First-principles data

r²SCAN, against HSE06's band edges predicts that a carbon substitutional on nitrogen (C_N) in orthorhombic lithium magnesium nitride has a position of the defect's donor level below E_CBM of 2.64 eV, an acceptor level above the VBM of 1.72 eV, an ionization energy of the deepest defect level, measured from the nearer band edge of 1.72 eV, an acceptor-related emission peak energy of 1.16 eV and a classical carrier capture barrier ΔEb of 0.56 eV.

r²SCAN+rVV10, against HSE06's band edges gives P on S's site in (As4S5)(S8)3 (P1) a position of the defect's donor level below E_CBM of 2.79 eV, an acceptor level above the VBM of 1.97 eV, an ionization energy of the deepest defect level, measured from the nearer band edge of 1.16 eV, a photon energy ħω_max at the maximum of the defect emission band of 1.72 eV and a classical carrier capture barrier ΔEb of 2.94 eV.

r²SCAN, against HSE06's band edges predicts that a sodium substitutional on strontium (Na_Sr) in tetragonal strontium titanium trioxide (#140) has a position of the defect's donor level below E_CBM of 2.90 eV, an acceptor level above the VBM of 0.49 eV and an ionization energy of the deepest defect level, measured from the nearer band edge of 0.49 eV.

r²SCAN+rVV10, against HSE06's band edges predicts that a hydrogen interstitial (H_i) in ZrRuTe (#216) has a position of the defect's donor level below E_CBM of 0.62 eV, an acceptor level above the VBM of 1.19 eV, an ionization energy of the deepest defect level, measured from the nearer band edge of 0.62 eV and an E_f(H_i⁺, EF = E_VBM) of 0.67 eV.

r²SCAN, against HSE06's band edges gives interstitial H in Cu2ZnSiSe4 (Pna21) a position of the defect's donor level below E_CBM of 1.16 eV, an acceptor level above the VBM of 0.83 eV, an ionization energy of the deepest defect level, measured from the nearer band edge of 0.83 eV and an E_f(H_i⁺, EF = E_VBM) of 1.10 eV.

r²SCAN, against HSE06's band edges gives a hydrogen interstitial (H_i) in Ge3Ir2Te3 (#148) a position of the defect's donor level below E_CBM of 0.75 eV, an acceptor level above the VBM of 0.49 eV, an ionization energy of the deepest defect level, measured from the nearer band edge of 0.49 eV and an E_f(H_i⁺, EF = E_VBM) of 0.84 eV.

r²SCAN, against HSE06's band edges predicts that a sodium substitutional on magnesium (Na_Mg) in LiMg15Al2Te18 (#2) has a position of the defect's donor level below E_CBM of 1.19 eV, an ionization energy of the deepest defect level, measured from the nearer band edge of 1.22 eV and an acceptor level above the VBM of 1.74 eV.

r²SCAN+rVV10, against HSE06's band edges gives As on Se's site in LiZn10GaGe8Se16S12 (C2) a position of the defect's donor level below E_CBM of 2.14 eV, an acceptor level above the VBM of 1.31 eV, an ionization energy of the deepest defect level, measured from the nearer band edge of 1.31 eV, an acceptor-related emission peak energy of 0.96 eV and a classical carrier capture barrier ΔEb of 0.49 eV.

r²SCAN+rVV10, against HSE06's band edges predicts that a hydrogen interstitial (H_i) in LiSiB6 (#64) has a position of the defect's donor level below E_CBM of 0.65 eV, an acceptor level above the VBM of 1.71 eV, an ionization energy of the deepest defect level, measured from the nearer band edge of 0.65 eV and an E_f(H_i⁺, EF = E_VBM) of 0.64 eV.

r²SCAN+rVV10, against HSE06's band edges gives P on S's site in GeS2 (I213) a position of the defect's donor level below E_CBM of 2.50 eV, an acceptor level above the VBM of 2.18 eV, an ionization energy of the deepest defect level, measured from the nearer band edge of 1.56 eV, an acceptor-related emission peak energy of 1.81 eV and a classical carrier capture barrier ΔEb of 2.21 eV.

r²SCAN, against HSE06's band edges gives a hydrogen interstitial (H_i) in BeAl14SiC12 (#8) a position of the defect's donor level below E_CBM of 0.63 eV, an acceptor level above the VBM of 1.33 eV, an ionization energy of the deepest defect level, measured from the nearer band edge of 0.63 eV and a formation energy of interstitial H⁺ with the Fermi level at the valence band maximum (H2 gas reference) of 0.07 eV.

r²SCAN+rVV10, against HSE06's band edges predicts that an antimony substitutional on tellurium (Sb_Te) in chalcopyrite lithium indium ditelluride (#122) has a position of the defect's donor level below E_CBM of 1.89 eV, an acceptor level above the VBM of 0.98 eV, an ionization energy of the deepest defect level, measured from the nearer band edge of 0.98 eV, an acceptor-related emission peak energy of 1.02 eV and a classical carrier capture barrier ΔEb of 0.82 eV.

r²SCAN+rVV10, against HSE06's band edges predicts that a hydrogen interstitial (H_i) in ZnBeTe2 (#122) has a position of the defect's donor level below E_CBM of 1.86 eV, an acceptor level above the VBM of 0.92 eV, an ionization energy of the deepest defect level, measured from the nearer band edge of 0.92 eV and an E_f(H_i⁺, EF = E_VBM) of 1.36 eV.

r²SCAN, against HSE06's band edges predicts that a hydrogen interstitial (H_i) in pyrite-type zinc disulfide has a position of the defect's donor level below E_CBM of 1.82 eV, an acceptor level above the VBM of 0.68 eV, an ionization energy of the deepest defect level, measured from the nearer band edge of 0.68 eV and an E_f(H_i⁺, EF = E_VBM) of 1.05 eV.

r²SCAN+rVV10, against HSE06's band edges gives a gallium substitutional on tin (Ga_Sn) in PtSnSbS4Cl3 (#2) a position of the defect's donor level below E_CBM of 1.82 eV, an acceptor level above the VBM of 0.51 eV, an ionization energy of the deepest defect level, measured from the nearer band edge of 0.51 eV, an acceptor-related emission peak energy of 1.25 eV and a classical carrier capture barrier ΔEb of 0.93 eV.

r²SCAN, against HSE06's band edges gives a hydrogen interstitial (H_i) in chalcopyrite Ga0.5Al0.5As a position of the defect's donor level below E_CBM of 1.24 eV, an acceptor level above the VBM of 0.84 eV, an ionization energy of the deepest defect level, measured from the nearer band edge of 0.84 eV and an E_f(H_i⁺, EF = E_VBM) of 1.24 eV.